Simulation summary

According to r²SCAN, the palladium hydride Pd₃H₂ (P-3m1, trigonal) has a magnetization M of 0.00 μB/atom.
According to r2SCAN+rVV10, CsKTeO₃ (P-3m1, trigonal) has a magnetization M of 0.00 μB/atom.
At the r²SCAN level, Mg3Co4Ge4 (I-43m) shows a magnetization M of 0.00 μB/atom.
At the r2SCAN+rVV10 level, ThTiBr₄Cl₄ (I-4, tetragonal) shows a magnetization M of 0.00 μB/atom.
At the r2SCAN+rVV10 level, the magnesium indium telluride MgIn₂Te₃ (Cmcm, orthorhombic) shows a magnetization M of 0.00 μB/atom.
According to HSE, Sr2CdAs2 (Pmmn) has a magnetization M of 0.00 μB/atom.
According to r²SCAN, Li₂SnTeO₆ (R3, rhombohedral) has a magnetization M of 0.00 μB/atom.
According to r²SCAN, Li₃PdHF₂ (R-3m, rhombohedral) has a magnetization M of 0.00 μB/atom.
According to r²SCAN, the sodium lithium sulfide NaLiS₂ (P6₃/mmc, hexagonal) has a magnetization M of 0.00 μB/atom.
At the r2SCAN+rVV10 level, the potassium lithium beryllium fluoride KLiBe₂F₆ (P3, trigonal) shows a magnetization M of 0.00 μB/atom.
According to GGA-PBEsol, the Cs-Pd-Pb compound CsPdPb (P2₁/m, monoclinic) has a magnetization M of 0.00 μB/atom.
At the r²SCAN level, the lead hafnium tin oxide Pb₂HfSnO₆ (R3, rhombohedral) shows a magnetization M of 0.00 μB/atom.
At the r²SCAN level, the rubidium rhodium hydride Rb₂RhH₇ (Fmm2, orthorhombic) shows a magnetization M of 0.00 μB/atom.
At the r²SCAN level, the nickel zinc germanide Ni₂Zn₃Ge (Fd-3m, cubic) shows a magnetization M of 0.00 μB/atom.
At the r²SCAN level, Sr2Ir3Pt (R-3m) shows a magnetization M of 0.11 μB/atom.
At the r²SCAN level, MgHfBi (I4/mmm) shows a magnetization M of 0.00 μB/atom.